First-principles data

FeTi2O5 (space group Cmcm, orthorhombic) | r²SCANh | r²SCANh bandgap Eg: 1.36 eV | minimum direct gap minus fundamental gap from r2SCANh: 0.05 eV
Ca2V3O8 (space group C2/m) | r²SCANh | r²SCANh bandgap Eg: 1.70 eV | minimum direct gap minus fundamental gap from r2SCANh: 0.24 eV
BaV4O9 (space group P2/c, monoclinic) | r²SCANh | r²SCANh bandgap Eg: 1.86 eV | minimum direct gap minus fundamental gap from r2SCANh: 0.00 eV